## YInO3 (P63cm), Mn on In's site
HSE06 results
remark: further charges may be stable
ZPL position for electron capture by a center of charge +1: 2.84 eV
Franck-Condon shift dFC for capture of an electron by a center of charge +1: 1.19 eV
⟨ħω⟩ (e⁻ capture, initial q = +1): 73 meV
lower bound on the HR factor for electron capture at charge +1: 16.4
configuration-coordinate crossing-point barrier for electron capture by the +1 charge state: 0.57 eV
emission peak energy for radiative electron capture in charge state +1: 1.65 eV

## InLiMo3O8 (P3m1, no. 156), point defect V_Mo
r²SCAN with HSE06 band edges results
300 K emission peak width (FWHM) for capture of a VBM hole by the -1 charge state: 0.46 eV